{"compound": "Ta-Ni-Pt compound TaNiPt", "space_group": "Amm2, no. 38", "system": "1 + 1 superlattice", "method": "EAM (force field)", "B0 [GPa]": 173}
{"compound": "Ca2Mg4Se3S3", "space_group": "P2/c, no. 13", "system": "2 + 2 superlattice", "method": "PET-OMat-S+D3(BJ) (machine-learned potential)", "B0 [GPa]": 67}
{"compound": "TiVB2", "space_group": "P21/m", "system": "4 + 4 superlattice", "method": "PET-MAD-S 1.6 (machine-learned potential)", "B0 [GPa]": 196}
{"compound": "ZnCdC2N4", "space_group": "R-3m, no. 166", "system": "1 + 1 superlattice", "method": "rVV10", "B0 [GPa]": 100}